DFT results

| Crystal | Symmetry | System | Functional | a-axis length [angstrom] | b [angstrom] | Lattice constant c [angstrom] | ρ [g/cm^3] | Nearest-neighbor distance averaged over all atoms [angstrom] | Shortest Se–neighbor distance in the first coordination shell [angstrom] |
|---|---|---|---|---|---|---|---|---|---|
| Pb6Sn2Se3Te5 | Amm2 | -0.5% biaxial strain in the (001) plane | DFT-PBEsol | 4.420 | 8.838 | 25.11 | 7.975 | 3.071 | 2.993 |